Calculated properties

Within r2SCAN on r2SCAN+rVV10 geometries, the reaction Si-Si + H2 → Si-H + H-Si of one molecule with one Si-Si bond in Si-rich a-SiN:H with 13 at.% H (Si52N56H16 model) (one bond (d = 2.37 Å) picked for its low-lying product, attacked Si with 3 N and 1 Si neighbours, leaving Si with 3 N and 1 Si neighbours at 98°, 98°, 117° to the bond) (remark: the same calculation in r2SCAN+rVV10 missed its lab check on reaction energies; the glass is a bond-switching model) is found to have a ΔEr with respect to the isolated gas molecule and the empty glass host (exothermic if < 0) of -0.47 eV. the dissociation step *SiH3CH3 → *CH3 + *SiH3 on the (110) facet of W was studied in r2SCAN+rVV10//rev-vdW-DF2 (remark: not checked against measurements), where its reaction energy relative to isolated adsorbed species, without coadsorbate interactions equals -0.04 eV. SiHBr2* dissociation to SiBr2* + H* over Si-terminated HfSi(210) (lattice constants b < c < a) was studied in r2SCAN+rVV10//rev-vdW-DF2 (remark: not checked against measurements), where its reaction energy relative to isolated adsorbed species, without coadsorbate interactions equals 0.21 eV. The ligand transfer F* + AlH(CH3)2 → H* + AlF(CH3)2, which hands H to a top Al atom (originally bonded to 4 F and 2 O) on amorphous-phase AlOF (1.39 nm² supercell) was studied in ωB97M-V//r2SCAN+rVV10 (remark: not checked against measurements; one site of one small amorphous model; the ligand ends on another atom; the starting site has a lower form), where its reaction energy from the most stable bound state found to the separated products equals 2.27 eV.